| crystal | space group | case | theory | remark | result |
|---|---|---|---|---|---|
| YMg4Cu | Cmmm, No. 65 | r2SCAN structure, axes c < a < b | r2SCAN + spin-orbit coupling | - | ballistic conductance per unit area across the (111) plane 0.465 ×10¹⁵ S/m² |
| C40 VSi2 | - | r2SCAN structure | r2SCAN meta-GGA | - | ballistic conductance per unit area across the (0001) plane 0.406 ×10¹⁵ S/m²; ballistic conductance per unit area across the (10-10) plane 0.404 ×10¹⁵ S/m²; ballistic conductance per unit area across the (11-20) plane 0.409 ×10¹⁵ S/m²; ballistic conductance per unit area across the (10-11) plane 0.437 ×10¹⁵ S/m² |
| LaOs2 | P6_3/mmc, No. 194 | r2SCAN structure | HSE06 hybrid DFT | - | ballistic conductance per unit area across the (0001) plane 0.433 ×10¹⁵ S/m²; ballistic conductance per unit area across the (10-10) plane 0.565 ×10¹⁵ S/m²; ballistic conductance per unit area across the (11-20) plane 0.571 ×10¹⁵ S/m²; ballistic conductance per unit area across the (10-11) plane 0.560 ×10¹⁵ S/m² |
| NbRuP | Pnma, No. 62 | r2SCAN structure, axes b < a < c | LAK | - | ballistic conductance per unit area across the (111) plane 0.194 ×10¹⁵ S/m² |
| NbVP | Pnma, No. 62 | r2SCAN structure, axes b < a < c | LAK | - | ballistic conductance per unit area across the (001) plane 0.574 ×10¹⁵ S/m²; ballistic conductance per unit area across the (100) plane 0.721 ×10¹⁵ S/m²; ballistic conductance per unit area across the (010) plane 0.629 ×10¹⁵ S/m²; ballistic conductance per unit area across the (110) plane 0.652 ×10¹⁵ S/m²; ballistic conductance per unit area across the (101) plane 0.664 ×10¹⁵ S/m²; ballistic conductance per unit area across the (011) plane 0.621 ×10¹⁵ S/m² |
| MgPd2 | Pnma, No. 62 | r2SCAN structure, axes b < a < c | r2SCAN + spin-orbit coupling | - | ballistic conductance per unit area across the (111) plane 0.395 ×10¹⁵ S/m² |
| LiZrSe2 | P-3m1, No. 164 | r2SCAN structure | r2SCAN meta-GGA | the lattice has imaginary phonons at 295 K in one or more functionals | ballistic conductance per unit area across the (0001) plane 0.187 ×10¹⁵ S/m²; ballistic conductance per unit area across the (10-10) plane 0.523 ×10¹⁵ S/m²; ballistic conductance per unit area across the (11-20) plane 0.521 ×10¹⁵ S/m²; ballistic conductance per unit area across the (10-11) plane 0.469 ×10¹⁵ S/m² |
| Rh | Fm-3m | r2SCAN structure | DFT (PBEsol) | - | ballistic conductance per unit area across the (001) plane 2.36 ×10¹⁵ S/m²; ballistic conductance per unit area across the (110) plane 2.30 ×10¹⁵ S/m²; ballistic conductance per unit area across the (111) plane 2.20 ×10¹⁵ S/m² |
| Ti3SiC2 | P63/mmc | - | LAK | not checked against measurements | ballistic conductance per unit area across the (0001) plane 0.483 ×10¹⁵ S/m²; ballistic conductance per unit area across the (10-10) plane 0.472 ×10¹⁵ S/m²; ballistic conductance per unit area across the (11-20) plane 0.474 ×10¹⁵ S/m²; ballistic conductance per unit area across the (10-11) plane 0.482 ×10¹⁵ S/m²; ⟨G/A⟩ in the ballistic limit, averaged over all plane normals 0.505 ×10¹⁵ S/m² |
| LuPtAs | P63/mmc | r2SCAN structure | HSE06 hybrid DFT | - | ballistic conductance per unit area across the (0001) plane 0.332 ×10¹⁵ S/m²; ballistic conductance per unit area across the (10-10) plane 0.180 ×10¹⁵ S/m²; ballistic conductance per unit area across the (11-20) plane 0.175 ×10¹⁵ S/m²; ballistic conductance per unit area across the (10-11) plane 0.205 ×10¹⁵ S/m² |
| BaPd4B | Pnma, No. 62 | r2SCAN structure, axes b < a < c | r2SCAN + spin-orbit coupling | - | ballistic conductance per unit area across the (111) plane 0.261 ×10¹⁵ S/m² |
| Ni2NbSn | Fm-3m | r2SCAN structure | DFT (PBEsol) | the lattice has imaginary phonons at 295 K in one or more functionals | ballistic conductance per unit area across the (001) plane 0.658 ×10¹⁵ S/m²; ballistic conductance per unit area across the (110) plane 0.673 ×10¹⁵ S/m²; ballistic conductance per unit area across the (111) plane 0.700 ×10¹⁵ S/m² |
| Cu3AsS4 | P-43m, No. 215 | r2SCAN structure | HSE06 hybrid DFT | - | ballistic conductance per unit area across the (001) plane 0.0675 ×10¹⁵ S/m²; ballistic conductance per unit area across the (110) plane 0.0695 ×10¹⁵ S/m²; ballistic conductance per unit area across the (111) plane 0.0683 ×10¹⁵ S/m² |
| Ca2MgPd2 | Immm, No. 71 | - | r2SCAN + spin-orbit coupling | not checked against measurements | ballistic conductance per unit area across the (001) plane 0.427 ×10¹⁵ S/m²; ballistic conductance per unit area across the (100) plane 0.531 ×10¹⁵ S/m²; ballistic conductance per unit area across the (010) plane 0.527 ×10¹⁵ S/m²; ballistic conductance per unit area across the (110) plane 0.551 ×10¹⁵ S/m²; ballistic conductance per unit area across the (101) plane 0.545 ×10¹⁵ S/m²; ballistic conductance per unit area across the (011) plane 0.518 ×10¹⁵ S/m² |
| Ca3Ga5 | Cmcm, No. 63 | r2SCAN structure, axes a < b < c | DFT (PBEsol) | - | ballistic conductance per unit area across the (111) plane 0.312 ×10¹⁵ S/m² |
| CaPd2P2 | I4/mmm | r2SCAN structure | DFT (PBEsol) | - | ballistic conductance per unit area across the (001) plane 0.668 ×10¹⁵ S/m²; ballistic conductance per unit area across the (100) plane 0.488 ×10¹⁵ S/m²; ballistic conductance per unit area across the (110) plane 0.505 ×10¹⁵ S/m²; ballistic conductance per unit area across the (101) plane 0.536 ×10¹⁵ S/m²; ballistic conductance per unit area across the (111) plane 0.518 ×10¹⁵ S/m² |
| Mg2Ir5GeB2 | P4/mbm, No. 127 | r2SCAN structure | r2SCAN + spin-orbit coupling | - | ballistic conductance per unit area across the (001) plane 0.357 ×10¹⁵ S/m²; ballistic conductance per unit area across the (100) plane 0.188 ×10¹⁵ S/m²; ballistic conductance per unit area across the (110) plane 0.186 ×10¹⁵ S/m²; ballistic conductance per unit area across the (101) plane 0.343 ×10¹⁵ S/m²; ballistic conductance per unit area across the (111) plane 0.333 ×10¹⁵ S/m² |
| Y4PdGa12 | Im-3m | r2SCAN structure | r2SCAN meta-GGA | - | ballistic conductance per unit area across the (001) plane 0.287 ×10¹⁵ S/m²; ballistic conductance per unit area across the (110) plane 0.286 ×10¹⁵ S/m²; ballistic conductance per unit area across the (111) plane 0.292 ×10¹⁵ S/m² |
| NiHg4 | Im-3m | r2SCAN structure | r2SCAN + spin-orbit coupling | - | ballistic conductance per unit area across the (001) plane 0.265 ×10¹⁵ S/m²; ballistic conductance per unit area across the (110) plane 0.280 ×10¹⁵ S/m²; ballistic conductance per unit area across the (111) plane 0.296 ×10¹⁵ S/m² |
| Hf2Zn | I4/mmm, No. 139 | r2SCAN structure | HSE06 hybrid DFT | - | ballistic conductance per unit area across the (001) plane 0.378 ×10¹⁵ S/m²; ballistic conductance per unit area across the (100) plane 0.636 ×10¹⁵ S/m²; ballistic conductance per unit area across the (110) plane 0.640 ×10¹⁵ S/m²; ballistic conductance per unit area across the (101) plane 0.623 ×10¹⁵ S/m²; ballistic conductance per unit area across the (111) plane 0.636 ×10¹⁵ S/m² |
| NiSi | Pmmn | with the a axis shorter than b | LAK | not checked against measurements | ballistic conductance per unit area across the (111) plane 0.527 ×10¹⁵ S/m²; ⟨G/A⟩ in the ballistic limit, averaged over all plane normals 0.539 ×10¹⁵ S/m² |
| LaAl | Cmcm, No. 63 | r2SCAN structure, axes c < b < a | r2SCAN meta-GGA | - | ballistic conductance per unit area across the (111) plane 0.233 ×10¹⁵ S/m² |
| NbNiP2 | Pnma | r2SCAN structure, axes b < a < c | r2SCAN + spin-orbit coupling | - | ballistic conductance per unit area across the (111) plane 0.295 ×10¹⁵ S/m² |
| LaPdIn2 | Cmcm, No. 63 | r2SCAN structure, axes a < c < b | DFT (PBEsol) | - | ballistic conductance per unit area across the (001) plane 0.428 ×10¹⁵ S/m²; ballistic conductance per unit area across the (100) plane 0.412 ×10¹⁵ S/m²; ballistic conductance per unit area across the (010) plane 0.427 ×10¹⁵ S/m²; ballistic conductance per unit area across the (110) plane 0.430 ×10¹⁵ S/m²; ballistic conductance per unit area across the (101) plane 0.424 ×10¹⁵ S/m²; ballistic conductance per unit area across the (011) plane 0.453 ×10¹⁵ S/m² |
| Hf2GaSb3 | P-4m2, No. 115 | r2SCAN structure | DFT (PBEsol) | - | ballistic conductance per unit area across the (001) plane 0.183 ×10¹⁵ S/m²; ballistic conductance per unit area across the (100) plane 0.466 ×10¹⁵ S/m²; ballistic conductance per unit area across the (110) plane 0.410 ×10¹⁵ S/m²; ballistic conductance per unit area across the (101) plane 0.430 ×10¹⁵ S/m²; ballistic conductance per unit area across the (111) plane 0.398 ×10¹⁵ S/m² |
| LiRh2Ge | Fm-3m, No. 225 | r2SCAN structure | HSE06 hybrid DFT | - | ballistic conductance per unit area across the (001) plane 0.693 ×10¹⁵ S/m²; ballistic conductance per unit area across the (110) plane 0.671 ×10¹⁵ S/m²; ballistic conductance per unit area across the (111) plane 0.680 ×10¹⁵ S/m² |
| Lu3Pd2Ga9 | Immm, No. 71 | r2SCAN structure, axes a < b < c | r2SCAN + spin-orbit coupling | - | ballistic conductance per unit area across the (111) plane 0.224 ×10¹⁵ S/m² |
| tetragonal WSi2 | I4/mmm | - | DFT (PBEsol) | not checked against measurements | ballistic conductance per unit area across the (001) plane 0.155 ×10¹⁵ S/m²; ballistic conductance per unit area across the (100) plane 0.139 ×10¹⁵ S/m²; ballistic conductance per unit area across the (110) plane 0.141 ×10¹⁵ S/m²; ballistic conductance per unit area across the (101) plane 0.160 ×10¹⁵ S/m²; ballistic conductance per unit area across the (111) plane 0.152 ×10¹⁵ S/m²; ⟨G/A⟩ in the ballistic limit, averaged over all plane normals 0.161 ×10¹⁵ S/m² |
| Laves phase Mg2Cu3Si | - | r2SCAN structure | LAK | - | ballistic conductance per unit area across the (0001) plane 0.655 ×10¹⁵ S/m²; ballistic conductance per unit area across the (10-10) plane 0.397 ×10¹⁵ S/m²; ballistic conductance per unit area across the (11-20) plane 0.415 ×10¹⁵ S/m²; ballistic conductance per unit area across the (10-11) plane 0.485 ×10¹⁵ S/m² |
| CaAuCd | Pnma | r2SCAN structure, axes b < a < c | LAK | - | ballistic conductance per unit area across the (111) plane 0.475 ×10¹⁵ S/m² |
| Pd2Zn | Pnma, No. 62 | r2SCAN structure, axes b < a < c | DFT (PBEsol) | - | ballistic conductance per unit area across the (001) plane 0.454 ×10¹⁵ S/m²; ballistic conductance per unit area across the (100) plane 0.474 ×10¹⁵ S/m²; ballistic conductance per unit area across the (010) plane 0.299 ×10¹⁵ S/m²; ballistic conductance per unit area across the (110) plane 0.402 ×10¹⁵ S/m²; ballistic conductance per unit area across the (101) plane 0.496 ×10¹⁵ S/m²; ballistic conductance per unit area across the (011) plane 0.357 ×10¹⁵ S/m² |
| Re3N | P-6m2, No. 187 | - | r2SCAN + spin-orbit coupling | not checked against measurements | ballistic conductance per unit area across the (0001) plane 0.967 ×10¹⁵ S/m²; ballistic conductance per unit area across the (10-10) plane 0.727 ×10¹⁵ S/m²; ballistic conductance per unit area across the (11-20) plane 0.737 ×10¹⁵ S/m²; ballistic conductance per unit area across the (10-11) plane 0.806 ×10¹⁵ S/m²; ⟨G/A⟩ in the ballistic limit, averaged over all plane normals 0.869 ×10¹⁵ S/m² |